Calculated properties

| crystal | space group | functional | remark | energy of mixing from In3GaTe4 and Al3GaTe4 in the I-42m structure [meV/atom] |
|---|---|---|---|---|
| Al2InGaTe4 | I222 | PET-OMAD-S (machine-learned potential) | doubtful: the cell and its end members may not have kept one structure | -41.19 |
| orthorhombic AlGaIn2Te4 | I222 | DFT (r2SCAN) | doubtful: the cell and its end members may not have kept one structure | 69.46 |